DFT results

rev-vdW-DF2 run on reaction Ir(Me-amd)(CO)2* + O* → Ir(Me-amd)(CO)* + CO2* on Ir(111) precovered with 7.4 O per nm², 1.61 nm² cell, Me-amd: N,N'-dimethylacetamidinate (remark: the barrier may be too high, as the path starts above the reactants' lowest state; the barrier may be too low, as DFT didn't follow the whole path; DFT didn't follow the whole path) finished: Ir–C distance in the transition state, breaking bond = 1.96 Å, transition-state C–O distance for the bond being formed = 1.90 Å, transition-state imaginary-mode wavenumber with immobile slab atoms, sign dropped = 326 cm^-1, net charge on the adsorbate at the saddle point (Bader partitioning) = -0.31 e, ZPE correction to Ea,fwd = -0.08 eV